Task: estimate the r2SCAN+rVV10 result for the reaction La* + Htfac(g) → La(tfac)* + H* (on O) (tfac = trifluoroacetylacetonate) at a top La atom (originally bonded to 6 O) on La2O3(0001) (hexagonal, bare surface) (1.20 nm² cell) (remark: not checked against measurements).
Answer: reaction energy of the ligand's uptake -2.12 eV

Task: estimate the r2SCAN+rVV10 result for the reaction ZrI3* + F* + HI(g) → ZrI4* + HF(g) at a top Zr atom (originally bonded to 6 F) on β-ZrF4(-111) (1.80 nm² cell) (remark: not checked against measurements).
Answer: reaction energy of the ligand's uptake 1.13 eV